Calculated properties

Sr2HfTiO6 [Pmm2] by GGA-PBE (remark: doubtful: it includes the strain energy of another functional's geometry) => enthalpy of formation -3.18 eV/atom